formula	space group	case	lab value	method	remark	result
BaCuSi	P4/nmm	(100) surface, 4.2 Å film	-	r2SCAN	-	work function 3.39 eV
AlNi2Sc(110) surface	No. 225	d_slab = 8.5 Å	-	r2SCAN	-	density of states within about 0.2 eV of the Fermi level 0.615 states/eV per atom
Bi2Te3-type In2Te3	-	Au incorporated on the In sublattice, 7.14% Au doping	-	rVV10	-	density of states within about 0.4 eV of the Fermi level 0.458 states/eV per atom
Co4Mn(101) surface	No. 87	d_slab = 8.7 Å	-	HSE06	-	calculated band gap 0.00 eV
VNiGa	I4mm	neutral Ni vacancy, 27-atom cell	-	PBEsol	-	density of states within about 0.4 eV of the Fermi level 0.790 states/eV per atom
AuCo2Hf5	No. 140	Cu incorporated on the Au sublattice, 1/4 substitution	-	MACE-MPA-0 (machine-learned potential)	-	substitution energy 1.06 eV
chalcopyrite InAgSe2	No. 122	Lu incorporated on the Ag sublattice, 1/8 substitution	undoped InAgSe2 (chalcopyrite, I-42d): band gap = 1.24 eV	HSE06	-	calculated widest gap near the Fermi level 0.826 eV; calculated gap between filled and empty levels 0.000 eV
Mg4TeSeS10	No. 2	-	-	HSE06	doubtful: it includes the strain energy of another functional's geometry	energy of mixing from Mg2TeS5 and Mg2SeS5 in the C2/c structure -2.606 meV/atom